Simulation summary

## DyIrGe2 (Immm)
DFT-r2SCAN results
electron occupation of the 4p subshell per germanium atom: 2.8
barycentre of the filled part of the Ge 4p band referenced to the Fermi energy: -3.52 eV

## CaRu2C2 (I4/mmm)
DFT-r2SCAN results
electron occupation of the 4d subshell per ruthenium atom: 7.0
barycentre of the filled part of the Ru 4d band referenced to the Fermi energy: -3.35 eV
electron occupation of the 2p subshell per carbon atom: 3.2
barycentre of the filled part of the C 2p band referenced to the Fermi energy: -4.91 eV

## La4GaTeSe2 (P2/m)
r2SCAN+rVV10 results
electron occupation of the 4p subshell per gallium atom: 2.2
barycentre of the filled part of the Ga 4p band referenced to the Fermi energy: -0.82 eV
electron occupation of the 5s subshell per tellurium atom: 1.5
barycentre of the filled part of the Te 5s band referenced to the Fermi energy: -11.99 eV
electron occupation of the 5p subshell per tellurium atom: 4.3
barycentre of the filled part of the Te 5p band referenced to the Fermi energy: -3.71 eV

## VIr6Al5 (Immm)
DFT-r2SCAN results
electron occupation of the 3d subshell per vanadium atom: 3.8
barycentre of the filled part of the V 3d band referenced to the Fermi energy: -2.11 eV
electron occupation of the 5d subshell per iridium atom: 8.2
barycentre of the filled part of the Ir 5d band referenced to the Fermi energy: -4.07 eV
electron occupation of the 3p subshell per aluminum atom: 2.2
barycentre of the filled part of the Al 3p band referenced to the Fermi energy: -5.47 eV

## MgGaMoO4 (Imma)
r2SCAN+U results
electron occupation of the 4s subshell per gallium atom: 0.5
band center ε_4s − E_VBM of occupied Ga states: -6.96 eV
electron occupation of the 4p subshell per gallium atom: 0.8
band center ε_4p − E_VBM of occupied Ga states: -4.97 eV
electron occupation of the 4d subshell per molybdenum atom: 4.1
band center ε_4d − E_VBM of occupied Mo states: -2.83 eV

## CuNbF6 (Fm-3m)
DFT-r2SCAN results
electron occupation of the 3d subshell per copper atom: 9.8
band center ε_3d − E_VBM of occupied Cu states: -0.45 eV
electron occupation of the 4d subshell per niobium atom: 2.2
band center ε_4d − E_VBM of occupied Nb states: -8.14 eV
electron occupation of the 2p subshell per fluorine atom: 5.5
band center ε_2p − E_VBM of occupied F states: -6.83 eV

## Ag2Cr2TiS6 (P-31m)
DFT-r2SCAN results
electron occupation of the 3p subshell per sulfur atom: 4.7
band center ε_3p − E_VBM of occupied S states: -3.31 eV

## Ba2RhIr3Sn4 (P-4m2)
DFT-r2SCAN results
electron occupation of the 5s subshell per tin atom: 1.5
barycentre of the filled part of the Sn 5s band referenced to the Fermi energy: -7.77 eV
electron occupation of the 5p subshell per tin atom: 2.8
barycentre of the filled part of the Sn 5p band referenced to the Fermi energy: -3.27 eV